formula & symmetry & system & method & remark & result \\
\hline
cubic Sc2O3 & #206 & C substitutional on O (C(O)) & DD-RSH-CAM & this charge state isn't settled & distance from the C atom to its nearest neighbour, O (charge +6) 1.36 Å; displacement of the C atom from the lattice site (charge +6) 2.49 Å \\
MgZnO2 & #26 & C substitutional on Mg (C(Mg)), alloy with ordered site occupancies & DFT-r2SCAN & - & distance from the C atom to its nearest neighbour, O (charge 0) 1.30 Å; displacement of the C atom from the lattice site (charge 0) 1.47 Å \\